Calculated properties

a (110)-oriented C1 Si1 V3 surface (Cmcm, orthorhombic) (8.6 Å thick film) was studied in DFT-r2SCAN, where its surface energy γ equals 3.1 J m-2.
Within vdW-DF-C09, the (110) surface of MnAlSi (I4mm) (4.2 Å film) (remark: doubtful: it includes the strain energy of another functional's geometry) is found to have a surface energy γ of 2.1 J m-2.
Within DFT-PBEsol, a (110)-oriented Fe1 Ni4 Pd1 surface (C2/m, monoclinic) (9.6 Å thick film) is found to have a surface energy γ of 2.6 J m-2.
a (100)-oriented Co5 Fe1 Ni2 surface (I4/mmm, tetragonal) (3.5 Å thick film) was studied in DFT-PBEsol, where its surface energy γ equals 2.8 J m-2.
Within PET-MAD-S 1.6 (machine-learned potential), a (001)-oriented Sr1 Zn1 surface (Pnma, orthorhombic) (9.3 Å thick film) is found to have a surface energy γ of 0.5 J m-2.
Within PET-OMat-S (machine-learned potential), a (010)-oriented As5 P1 Sc6 surface (C2/m, monoclinic) (5.7 Å thick film) is found to have a surface energy γ of 1.4 J m-2.
a (100)-oriented Ge1 Pd1 Pt1 surface (I$\bar{4}$m2, tetragonal) (9.9 Å thick film) was studied in DFT-HSE06 (remark: doubtful: it includes the strain energy of another functional's geometry), where its surface energy γ equals 1.2 J m-2.
a (010)-oriented Al2 In1 N5 Sc2 surface (Imm2, orthorhombic) (8.8 Å thick film) was studied in optPBE-vdW (remark: doubtful: it includes the strain energy of another functional's geometry), where its surface energy γ equals 1.0 J m-2.
Within r2SCAN+SOC, a (001)-oriented Bi4 S1 Y5 surface (I4/m, tetragonal) (6.1 Å thick film) (remark: doubtful: it includes the strain energy of another functional's geometry) is found to have a surface energy γ of 0.5 J m-2.
a (100)-oriented La1 Ru1 Sn3 surface (I4mm, tetragonal) (9.5 Å thick film) was studied in PET-OMat-S (machine-learned potential), where its surface energy γ equals 0.8 J m-2.
a (001)-oriented Rh2 Sn1 surface (Pnma, orthorhombic) (16.0 Å thick film) was studied in SOGGA (remark: doubtful: it includes the strain energy of another functional's geometry), where its surface energy γ equals 2.0 J m-2.
a (100)-oriented La3 Pd1 surface (Pnma, orthorhombic) (7.2 Å thick film) was studied in HISS (remark: doubtful: it includes the strain energy of another functional's geometry), where its surface energy γ equals 0.8 J m-2.
a (110)-oriented elemental manganese surface (Pm$\bar{3}$n, cubic) (8.5 Å thick film) was studied in SevenNet-l3i5 (machine-learned potential), where its surface energy γ equals 2.8 J m-2.
Within r2SCAN+SOC, the (100) surface of GdCu2Ge2 (I4/mmm) (6.0 Å film) (remark: doubtful: it includes the strain energy of another functional's geometry) is found to have a surface energy γ of 1.5 J m-2.
The (11-20) surface of PtCu2Al2 (P3m1) (8.1 Å film) was studied in DFT-PBEsol, where its surface energy γ equals 1.5 J m-2.
Within DFT-PBEsol, the (100) surface of Ba5Se4Te (Immm) (9.4 Å film) is found to have a surface energy γ of 0.6 J m-2.
a (001)-oriented Ag2 Ga1 Zn8 surface (C2/m, monoclinic) (12.7 Å thick film) was studied in PET-OMAD-S (machine-learned potential), where its surface energy γ equals 1.1 J m-2.
Within DFT-r2SCAN, a (101)-oriented tetragonal rutile tin(IV) oxide surface (8.0 Å thick film) is found to have a surface energy γ of 1.8 J m-2.
a (10$\bar{1}$0)-oriented Ga1 Ru3 Ti2 surface (P$\bar{3}$m1, trigonal) (3.7 Å thick film) was studied in MS-B86bl (remark: doubtful: it includes the strain energy of another functional's geometry), where its surface energy γ equals 2.8 J m-2.
The (11-20) surface of Ir (R-3m) (10.8 Å film) was studied in MEAM (force field), where its surface energy γ equals 3.0 J m-2.
Within optB88-vdW, a (100)-oriented Ga1 In1 Na2 Se4 surface (I$\bar{4}$, tetragonal) (10.1 Å thick film) (remark: doubtful: it includes the strain energy of another functional's geometry) is found to have a surface energy γ of 0.5 J m-2.
The (11-20) surface of Ti2Ru4PtAl3 (R3m) (8.5 Å film) was studied in DFT-r2SCAN, where its surface energy γ equals 2.6 J m-2.
The (101) surface of Nb3B2 (P4/mbm) (7.2 Å film) was studied in DFT-PBEsol, where its surface energy γ equals 3.6 J m-2.
The (100) surface of In4GaP5 (I-4m2) (8.2 Å film) was studied in vdW-DF2 (remark: doubtful: it includes the strain energy of another functional's geometry), where its surface energy γ equals 0.6 J m-2.
Within DFT-HSE06, a (100)-oriented ditantalum silicide surface (I4/mcm, tetragonal) (6.1 Å thick film) (remark: doubtful: it includes the strain energy of another functional's geometry) is found to have a surface energy γ of 3.7 J m-2.
a (11$\bar{2}$0)-oriented Fr1 I2 K1 surface (R$\bar{3}$m, rhombohedral) (13.0 Å thick film) was studied in DFT-r2SCAN, where its surface energy γ equals 0.2 J m-2.
Within DFT-r2SCAN, a (101)-oriented Mg5 Pt3 surface (I4/mcm, tetragonal) (9.4 Å thick film) is found to have a surface energy γ of 1.1 J m-2.
Within DFT-HSE06, a (100)-oriented Au4 Ti1 surface (I4/m, tetragonal) (6.5 Å thick film) (remark: doubtful: it includes the strain energy of another functional's geometry) is found to have a surface energy γ of 1.7 J m-2.
a (100)-oriented Mg2 N2 Zn1 surface (C2/m, monoclinic) (13.9 Å thick film) was studied in r2SCAN+D3(BJ)-ATM, where its surface energy γ equals 1.5 J m-2.
The (110) surface of Ni2CuSb (Fm-3m) (10.4 Å film) was studied in MS-B86bl (remark: doubtful: it includes the strain energy of another functional's geometry), where its surface energy γ equals 1.1 J m-2.
Within MS0, a (100)-oriented Ge1 Li2 Ra1 Se4 surface (I$\bar{4}$2m, tetragonal) (10.5 Å thick film) (remark: doubtful: it includes the strain energy of another functional's geometry) is found to have a surface energy γ of 0.4 J m-2.
Within r2SCAN+SOC, a (100)-oriented Ca2 In1 Pt2 surface (C2/c, monoclinic) (14.5 Å thick film) (remark: doubtful: it includes the strain energy of another functional's geometry) is found to have a surface energy γ of 1.1 J m-2.